## triclinic TaW4 (P-1, no. 2)
LAK results
density of states within about 0.4 eV of the Fermi level: 0.353 states/eV per atom